Computed values

compound  symmetry  theory  result
ordered Rb$_{0.4}$Na$_{0.6}$H  C2/m, no. 12  r²SCAN  formation energy -0.25 eV/atom
Pd$_4$Pt$_3$In  C2/m, no. 12  r²SCAN  width of hyperbolic range 0.00 eV; mean interband ε2 from 800 to 2500 nm 58
Mg$_2$Ag$_6$Ga  P4$_2$/mnm, no. 136  r²SCAN  interband ε2 (0.5 eV) 90; interband ε2 (0.75 eV) 61; interband ε2 (1 eV) 49; interband ε2 (1.25 eV) 25; interband ε2 (1.5 eV) 15; interband ε2 (2 eV) 11
WRhPt4  Pmmm  r²SCAN  electrons per atom (filled shells, W 5d) 4.8; band centre from the Fermi level (filled shells, W 5d) -3.68 eV; electrons per atom (filled shells, Rh 4d) 8.2; band centre from the Fermi level (filled shells, Rh 4d) -2.74 eV; electrons per atom (filled shells, Pt 5d) 8.9; band centre from the Fermi level (filled shells, Pt 5d) -3.95 eV
CaCu$_2$Ga$_2$  P4/nmm, no. 129  r²SCAN  formation energy -0.34 eV/atom
CaNi$_2$O$_4$  Pnma, no. 62  r2SCAN+U  field gradient Vzz (Ca) -1.59 ×10²¹ V/m²; field gradient's asymmetry (Ca) 0.83; quadrupole coupling size (Ca) 1.57 MHz; highest NQR line (Ca) 0.312 MHz
La$_2$CuAl$_7$  P4mm, no. 99  r²SCAN  colour CIELAB (L*) 82; colour CIELAB (a*) 1; colour CIELAB (b*) 1; colour CIELAB (C*) 1
Na2BiAuCl6  P1  r2SCAN+rVV10  electrons per atom (filled shells, Bi 6s) 2.0; band centre from the valence band top (filled shells, Bi 6s) -9.35 eV; electrons per atom (filled shells, Bi 6p) 1.8; electrons per atom (filled shells, Au 5d) 9.6; band centre from the valence band top (filled shells, Au 5d) -1.58 eV; electrons per atom (filled shells, Cl 3p) 5.5
La$_2$Au$_3$Sb  Pmm2, no. 25  r²SCAN  electrons per atom (filled shells, La 5d) 2.1; band centre from the Fermi level (filled shells, La 5d) -2.78 eV; electrons per atom (filled shells, La 4f) 0.2; band centre from the Fermi level (filled shells, La 4f) -2.04 eV; electrons per atom (filled shells, Au 5d) 9.6; band centre from the Fermi level (filled shells, Au 5d) -4.87 eV
LiCe$_3$SiS$_7$  P6$_3$, no. 173  r²SCAN  magnetisation 0.13 T
MgNi$_6$In$_8$  R-3, no. 148  r²SCAN  electrons per atom (filled shells, Ni 3d) 9.0; band centre from the Fermi level (filled shells, Ni 3d) -1.71 eV; electrons per atom (filled shells, In 5s) 1.1; band centre from the Fermi level (filled shells, In 5s) -6.08 eV; electrons per atom (filled shells, In 5p) 2.3; band centre from the Fermi level (filled shells, In 5p) -3.49 eV
Rb3Co2PaO6  C2/m  r2SCAN+U  effective density of valence states at 300 K 1.6e+20 per cm³; distance to the next valence band of its spin 0.00 eV; distance to the valence top of the other spin 0.20 eV